Computed values

Task: estimate the DFT-r2SCAN result for rhombohedral HgSrO₂ [R-3m, No. 166].
Answer: net magnetic moment μ 0.00 Bohr magnetons per atom

Task: estimate the DFT-r2SCAN result for monoclinic ordered Cs₀.₅Li₀.₅F [C2/c, No. 15].
Answer: computed min. direct gap 7.43 eV

Task: estimate the DFT-PBE result for orthorhombic Ta₂Ni₃S₈ [Fmmm, No. 69].
Answer: mass density 4.56 g cm⁻³, energy relative to competing phases 45 meV atom⁻¹ and cohesive energy Ec 4.94 eV atom⁻¹

Task: estimate the DFT-r2SCAN result for triclinic Li₂MnSO₄F₂ [P-1, No. 2] (element: Li).
Answer: computed band gap after complete Li removal 1.57 eV